Computed values

A surface Si atom (bonded to 3 Si, and to Hf of the adsorbate; 0.3 Å below the adsorbate-free surface's top heavy atom) beside the adsorbed product of the step HfCp(NMe2)3 → Hf(C5H5)(NMe2)2* + NMe2* on bare (100)-oriented silicon surface with asymmetric dimers in a primitive (2×2) pattern (0.85 nm⁻² coverage) was studied in r2SCAN on r2SCAN+rVV10 geometries (remark: the product may have lower forms), where its ground-state partial charge on Si from Bader analysis equals -0.23 e and its Bader atomic charge q(Si) in the core-hole final state, hole charge counted equals -1.39 e. Si3N4 in P63/m (β-Si3N4-type structure) was studied in r²SCAN, where its Bader charge of Si (on the site beside 4 N) equals 3.11 e and its Bader charge of N (on the site beside 3 Si) equals -2.33 e. A surface Si atom (bonded to 4 O, and to C of the adsorbate; 1.4 Å below the adsorbate-free surface's top heavy atom) beside intact adsorbed (2,4-dimethylpentadienyl)(ethylcyclopentadienyl)ruthenium on dried amorphous SiO2, with strained, exposed Si and 1.4 free OH per nm² (coverage 0.69 per nm²) was studied in r2SCAN on r2SCAN+rVV10 geometries (remark: one small patch, and a learned potential made the glass; the surface is metastable, as it has a lower form), where its ground-state partial charge on Si from Bader analysis equals 3.16 e and its Bader atomic charge q(Si) in the core-hole final state, hole charge counted equals 2.97 e. A nearest-neighbor Oᵢ–O_C pair in 4H-SiC in P6₃mc, No. 186 (4H polytype, charge 0, on the C site with 4 Si at 1.89 Å, atom: Si with 1 O at 1.62 Å and 3 C at 1.85 to 1.90 Å, 1.6 Å from the defect) was studied in r²SCAN, where its ground-state q_Bader(Si) equals 2.87 e and its Si Bader charge variation ΔQ with respect to the perfect lattice equals 0.13 e.